DFT results

compound  symmetry  case  expt.  functional  work function [eV]
(101) La2Ni2In surface  P4/mbm, no. 127  5.2 Å thick layer  -  DFT-PBE  2.62
Ir3Rh  I4/mmm  (100) surface, 5.7 Å film  -  DFT-PBE  5.39
TaW  Cmme  (010) surface, 9.2 Å film  -  DFT (LDA)  5.07
(0001) 4H-silver surface  -  11.7 Å thick layer  Ag (Fm-3m): work function = 4.64 eV  DFT-PBEsol  4.64
(11-20) HfZrNi2Sn2 surface  R3m, no. 160  8.7 Å thick layer  -  DFT-PBE  4.09
(11-20) ZrVWC2 surface  R3m, no. 160  4.6 Å thick layer  -  DFT-PBEsol  3.52
(100) epsilon-Ag3Sn surface  -  9.8 Å thick layer  -  PBE+D3(BJ)  4.45
Ta2AsP  Imm2  (010) surface, 6.8 Å film  -  DFT-PBE  4.75